[r2SCAN+rVV10] a-SiO2 surface at a coverage of 4.1 Si-CH3 nm⁻², etch step (*O)2Si(CH3)2 + HF(g) + HF(g) → (*O)2SiF(CH3) + CH4(g) + HF(g) (HF replacing CH3, with a second HF as the proton's relay), at the Si that starts bonded to O at 1.64, O at 1.65, C at 1.84 and C at 1.85 Å, whose 1.85 Å bond breaks, 1.45 nm² cell (remark: not checked against measurements; a better way to the gas may need less; may include the release of crowding strain; one patch of a glass that a learned potential made; one site of one small amorphous model): total desorption energy of the two gaseous products = 0.58 eV